First-principles data

According to DFT-PBEsol, ordered Mg1.25Cd0.75C (space group P-43m) (remark: doubtful: the cell and its end members may not have kept one structure) has a Mg2C–Cd2C mixing energy (Fm-3m endmembers as reference) of -44.35 meV per atom.

At the HISS level, ordered Mg0.75Cd1.25C (space group P-43m) (remark: doubtful: the cell and its end members may not have kept one structure) shows a Mg2C–Cd2C mixing energy (Fm-3m endmembers as reference) of -23.14 meV per atom.